Computed values

compound; space group; system; method; remark; average nearest-neighbor distance [Å]; distance between the top and bottom atomic planes of the slab [Å]; separation of the closest pair of atoms [Å]
Ir₃Zn₇ intermetallic; C2/m, monoclinic; (100)-oriented surface, 20.0 Å thick film; r²SCAN; -; 2.570; 18.87; 2.441
Sn₄GeTe₅(112̄0) surface; R3̄m, rhombohedral; 6.6 Å thick film; GGA-PBEsol; doubtful: the cells may differ in a second way, such as a distortion that only some of them made, so their differences needn't come from the stated change; 2.880; 5.311; 2.531
copper mercury indium sulfide Cu₂HgIn₂S₅; Cm, monoclinic; (010)-oriented surface, 5.9 Å thick film; r²SCAN; -; 2.315; 4.596; 2.213
Ta₂W₅ intermetallic; R3̄m, rhombohedral; (0001)-oriented surface, 19.3 Å thick film; r²SCAN; -; 2.685; 18.00; 2.516